DFT results

Q: What does r2SCAN meta-GGA give for YWN<sub>3</sub> (Pm, No. 6) (ε<sub>biax</sub> = +2.4% in the (001) plane, all other strains zero)?
A: The energy relative to the unstrained cell is 14.99 meV/atom and the mean in-plane stress, positive in tension is 6.456 GPa.

Task: estimate the DFT (PBEsol) result for Hg<sub>4</sub>ZnS<sub>5</sub> (I-4m2, No. 119) (ε_[100] = +0.5%, uniaxial).
Answer: energy relative to the unstrained cell 0.095 meV/atom and uniaxial stress, positive in tension 0.253 GPa

Task: estimate the PET-MAD-S 1.6 (machine-learned potential) result for Co<sub>2</sub>RhNi<sub>3</sub>Mg<sub>6</sub> (Immm, No. 71) (-2% (001) biaxial strain).
Answer: energy relative to the unstrained cell 8.046 meV/atom and mean in-plane stress, positive in tension -4.963 GPa

Q: What does r2SCAN meta-GGA give for InAlP<sub>2</sub> (R3m, No. 160) (+3% (11-20) biaxial strain)?
A: The energy relative to the unstrained cell is 20.12 meV/atom and the mean in-plane stress, positive in tension is 4.524 GPa.

Q: What does HSE06 hybrid DFT give for Sr2PtAl (R3m) (+2% uniaxial strain along [11-20]) (remark: doubtful)?
A: The energy relative to the unstrained cell is 1.761 meV/atom.

Task: estimate the DFT (PBEsol) result for HfThCl<sub>8</sub> (I-4m2, No. 119) (ε<sub>biax</sub> = +1.5% in the (110) plane, all other strains zero).
Answer: energy relative to the unstrained cell 2.883 meV/atom and mean in-plane stress, positive in tension 1.214 GPa

Task: estimate the r2SCAN meta-GGA result for BeH2 (I-42d) (-3.6% uniaxial strain along [100], other dimensions held).
Answer: energy relative to the unstrained cell 2.452 meV/atom and uniaxial stress, positive in tension -2.404 GPa

Q: What does BEEF-vdW give for Sr<sub>2</sub>Ca<sub>2</sub>Mg<sub>2</sub>AsP<sub>3</sub> (Cm, No. 8) (under +2.25% shear between [001] and [010])?
A: The energy relative to the unstrained cell is 1.442 meV/atom and the shear stress is 0.799 GPa.

Task: estimate the r2SCAN+D3(BJ) result for Sn<sub>3</sub>GeS<sub>2</sub>Se<sub>6</sub> (P3m1, No. 156) (-0.8% (0001) biaxial strain).
Answer: energy relative to the unstrained cell 1.463 meV/atom and mean in-plane stress, positive in tension -1.204 GPa

Task: estimate the DFT (PBEsol) result for YRu2GeSi (I4mm) (+2% biaxial strain in the (001) plane).
Answer: energy relative to the unstrained cell 10.98 meV/atom and mean in-plane stress, positive in tension 5.352 GPa

Q: What does PET-MAD-S 1.6 (machine-learned potential) give for BaNiPF (P4/nmm) (+1.6% biaxial strain in the (001) plane, other dimensions held)?
A: The energy relative to the unstrained cell is 4.543 meV/atom and the mean in-plane stress, positive in tension is 2.338 GPa.

Task: estimate the GFN1-xTB (tight binding) result for InAl<sub>3</sub>P<sub>4</sub> (P3m1, No. 156) (under +4.5% shear between [0001] and [1-100]).
Answer: energy relative to the unstrained cell 3.661 meV/atom and shear stress 1.148 GPa

Q: What does r2SCAN meta-GGA give for Al2PSb (Pmc21) (+1% biaxial strain in the (001) plane, other dimensions held)?
A: The energy relative to the unstrained cell is 2.639 meV/atom and the mean in-plane stress, positive in tension is 1.681 GPa.

Q: What does PET-OMAD-S (machine-learned potential) give for Cs<sub>2</sub>LiInF<sub>6</sub> (P-3m1, No. 164) (under +0.75% shear between [11-20] and [0001])?
A: The energy relative to the unstrained cell is 0.013 meV/atom and the shear stress is 0.034 GPa.

Q: What does DFT-LDA give for zinc-blende SiGe (+1.5% (111) biaxial strain)?
A: The energy relative to the unstrained cell is 5.623 meV/atom and the mean in-plane stress, positive in tension is 2.759 GPa.

Q: What does GFN1-xTB (tight binding) give for Ga2AlP3 (I-4m2) (+1.5% biaxial strain in the (001) plane, other dimensions held)?
A: The energy relative to the unstrained cell is 4.677 meV/atom and the mean in-plane stress, positive in tension is 2.193 GPa.

Q: What does PET-OMAD-S (machine-learned potential) give for SnHfO<sub>3</sub> (R3m, No. 160) (ε<sub>biax</sub> = -4.5% in the (0001) plane, all other strains zero)?
A: The energy relative to the unstrained cell is 71.45 meV/atom and the mean in-plane stress, positive in tension is -19.90 GPa.

Task: estimate the DFT-LDA result for Ga<sub>2</sub>Te<sub>3</sub> (I4<sub>1</sub>md, No. 109) (+0.75% (001) biaxial strain).
Answer: energy relative to the unstrained cell 0.682 meV/atom and mean in-plane stress, positive in tension 0.470 GPa

Task: estimate the r2SCAN+SOC result for Al<sub>2</sub>SbAs (P4/mmm, No. 123) (ε_[110] = +2.4%, uniaxial) (remark: doubtful).
Answer: energy relative to the unstrained cell 3.959 meV/atom

Task: estimate the DFT-LDA result for wurtzite CdS (P6<sub>3</sub>mc, No. 186) (uniaxial [0001] strain of +2%, laterally clamped).
Answer: energy relative to the unstrained cell 3.075 meV/atom and uniaxial stress, positive in tension 2.006 GPa

Task: estimate the DFT (PBEsol) result for Ge<sub>5</sub>Si (P3m1, No. 156) (ε_[0001] = -0.8%, uniaxial).
Answer: energy relative to the unstrained cell 0.668 meV/atom and uniaxial stress, positive in tension -1.199 GPa

Q: What does SevenNet-l3i5 (machine-learned potential) give for SC16 GaAs (ε_[001] = +3%, uniaxial)?
A: The energy relative to the unstrained cell is 4.477 meV/atom and the uniaxial stress, positive in tension is 2.193 GPa.

Q: What does DFT (PBEsol) give for SnSiGe<sub>2</sub> (P-4m2, No. 115) (ε<sub>biax</sub> = -2.25% in the (001) plane, all other strains zero)?
A: The energy relative to the unstrained cell is 12.50 meV/atom and the mean in-plane stress, positive in tension is -3.729 GPa.

Q: What does PET-MAD-S 1.6 (machine-learned potential) give for ilmenite CdSnO3 (R-3) (+1.2% biaxial strain in the (10-10) plane)?
A: The energy relative to the unstrained cell is 2.460 meV/atom and the mean in-plane stress, positive in tension is 2.500 GPa.

Q: What does SevenNet-l3i5 (machine-learned potential) give for ZrNi<sub>2</sub>Si<sub>2</sub> (I4/mmm, No. 139) (+2.4% (001) biaxial strain)?
A: The energy relative to the unstrained cell is 8.896 meV/atom and the mean in-plane stress, positive in tension is 4.123 GPa.

Task: estimate the vdW-DF-C09 result for BaLaAgS3 (Cmcm) (-3% uniaxial strain along [001]).
Answer: energy relative to the unstrained cell 6.019 meV/atom and uniaxial stress, positive in tension -2.598 GPa

Task: estimate the r2SCAN+rVV10 result for Ge<sub>2</sub>S<sub>3</sub> (R-3, No. 148) (ε_[0001] = +2%, uniaxial).
Answer: energy relative to the unstrained cell 0.336 meV/atom and uniaxial stress, positive in tension 0.236 GPa

Task: estimate the r2SCAN+rVV10 result for CsCdTlCl<sub>6</sub> (P312, No. 149) (+0.75% (0001) biaxial strain).
Answer: energy relative to the unstrained cell 0.303 meV/atom and mean in-plane stress, positive in tension 0.196 GPa

Q: What does DFT (PBEsol) give for YSc<sub>5</sub>AlN<sub>7</sub> (R3m, No. 160) (uniaxial [1-100] strain of -3%, laterally clamped)?
A: The energy relative to the unstrained cell is 13.42 meV/atom and the uniaxial stress, positive in tension is -13.15 GPa.

Task: estimate the r2SCAN meta-GGA result for CdGeP<sub>2</sub> chalcopyrite (+1% (001) biaxial strain).
Answer: energy relative to the unstrained cell 1.347 meV/atom and mean in-plane stress, positive in tension 0.949 GPa

Task: estimate the PET-MAD-S 1.6 (machine-learned potential) result for Ni<sub>3</sub>AgAu<sub>2</sub>In<sub>6</sub> (R-3, No. 148) (+4.5% (0001) biaxial strain).
Answer: energy relative to the unstrained cell 30.32 meV/atom and mean in-plane stress, positive in tension 5.140 GPa

Task: estimate the MACE-MPA-0 (machine-learned potential) result for CsRbLi<sub>2</sub>I<sub>4</sub> (Imm2, No. 44) (-1% (100) biaxial strain).
Answer: energy relative to the unstrained cell 0.519 meV/atom and mean in-plane stress, positive in tension -0.197 GPa